When MgZn2O3 (P3m1) (+1.2% uniaxial strain along [11-20]) is calculated with r2SCAN (remark: without LO-TO splitting), the highest zone-center phonon is 628 cm⁻¹. We ran r2SCAN on CoNi3 (P4/nmm) (remark: without LO-TO splitting) and found that its highest zone-center phonon is 296 cm⁻¹.